Crystal, Space group, Functional, Heat of formation [eV per atom], observed
TlV5S8, C2/m, GGA-PBEsol, -1.01, -
MnTi2Br6, C2/m, r2SCAN+U+rVV10, -1.40, -
BiTh2ON, I-4m2, r2SCANh, -2.42, -
CaLa2FeO6, C2/m, r2SCAN+U, -2.98, -
SrCaMnSb2, Cc, HSE, -0.92, -
Sc7ZrTi, Ama2, r²SCAN, 0.04, -
Ba8SiAs4Te4, F-43m, r2SCAN+rVV10, -1.52, -
CoMnFeTaO6, R3, r²SCAN, -2.11, -
MgTaNb, Cmme, r²SCAN, 0.07, -
Zr4Re5Tc3, P-6m2, r²SCAN, -0.39, -
PtBi2, I4/mmm, GGA-PBE, -0.12, -
VO, Amm2, r2SCAN+U+rVV10, -2.11, "VO (NaCl type, Fm-3m): formation enthalpy = -431.79 kJ/mol (298.15 K, combustion calorimetry)"
Sc2Pd6B, P4/mmm, r²SCAN, -0.75, -
Fe(OH)3·H2O, Pc, r2SCAN+U+rVV10, -1.22, -
Mo3Re3Si2, R32, r²SCAN, -0.11, -
Al3AsP2, Cmc21, r²SCAN, -0.70, -